First-principles data

Task: estimate the LAK on r2SCAN geometries result for Al-doped ZnSe (F-43m, 6.9×10²⁰ cm⁻³, 3.12% of Zn sites substituted) (periodic array of neutral dopants, at the undoped r2SCAN lattice, no spin-orbit coupling) (remark: not checked against measurements; the sampled k-points may miss some valleys).
Answer: Fermi energy measured from the bottom of the conduction band 1.060 eV